formula & space group & system & theory & result \\
\hline
NaLi$_{2}$TaSSe$_{3}$ & Cm & - & SG4 & electron band mass 1.56 m0 \\
InGa$_{3}$Se$_{4}$I$_{4}$ & P1 & - & PET-OMat-S+D3(BJ) (machine-learned potential) & Hill-averaged shear modulus G$_{H}$ 8.39 GPa; Hill-averaged Young's modulus 21.33 GPa; max. Γ phonon freq. (computed cell) 263.5 cm-1; mixing enthalpy with respect to C2/m GaSeI and C2/m InSeI 3.754 meV/atom; Poisson's ratio (Voigt–Reuss–Hill average) 0.271 \\
Ru$_{3}$Si & P4/mmm & - & GGA-PBEsol & density of states N(E) averaged over approximately E$_{F}$ ± 0.2 eV 0.645 states/eV per atom; average band velocity magnitude at E$_{F}$ 4.626 10⁵ m/s; orientationally averaged unscreened plasma frequency 5.851 eV; ω$_{p}$ (basal plane) 6.199 eV; Drude ħω_p (c-axis component) 5.086 eV; product of resistivity and electron mean free path, averaged over directions 8.057 10⁻¹⁶ Ω m² \\
Au$_{3}$Cu$_{5}$ & Cmmm & at 12 GPa & r²SCAN & wavenumber of the lowest-lying optical phonon at the Brillouin zone centre (negative if imaginary) 67.40 cm-1 \\